{"formula": "CdBeTe₂", "sg": "I-42d, tetragonal", "xc": "r2SCAN and r2SCAN+rVV10", "remark": "signs depend on the cell's orientation", "electronic EO coefficient r63^el [pm/V]": -2.27, "electronic EO coefficient r41^el [pm/V]": -2.44}